| Formula | Space group | Method | Bulk modulus B$_{0}$ [GPa] |
|---|---|---|---|
| ZrGe$_{2}$ | P2$_{1}$/m | SevenNet-l3i5 (machine-learned potential) | 109 |